PtLiCl4 (space group C2/c) was studied in hybrid DFT (HSE06), where its theoretical smallest direct gap equals 2.05 eV.
RbAm2SbS8 (space group Cm) was studied in hybrid DFT (HSE06), where its theoretical smallest direct gap equals 0.31 eV.
AuPdBr4 (space group P-1) was studied in r²SCAN+rVV10, where its theoretical smallest direct gap equals 0.34 eV and its theoretical electronic band gap Eg with SOC included equals 0.16 eV.
Within hybrid DFT (HSE06), Sc3Cu2KSe6 (space group C2/m) is found to have a theoretical smallest direct gap of 1.83 eV and a theoretical electronic band gap Eg with SOC included of 1.48 eV.
Within GW (G0W0@r²SCAN), LaRbSe2 (space group R-3m) is found to have a theoretical smallest direct gap of 4.02 eV, a Z factor at the valence band edge of 0.77, a renormalisation factor Z at the conduction-band minimum of 0.80, a theoretical electronic band gap Eg with SOC included of 3.49 eV and a theoretical minimum direct band gap with spin-orbit coupling of 3.90 eV.
TlAg2VS4 (space group I-42m) was studied in DFT (r2SCAN), where its theoretical smallest direct gap equals 0.25 eV and its theoretical electronic band gap Eg with SOC included equals 0.25 eV.
Within DFT (r2SCAN), BiTaP4O14 (space group P21/c) is found to have a theoretical smallest direct gap of 3.72 eV and a theoretical electronic band gap Eg with SOC included of 3.51 eV.
VHO (space group F-43m) was studied in DFT (r2SCAN), where its theoretical smallest direct gap equals 1.82 eV.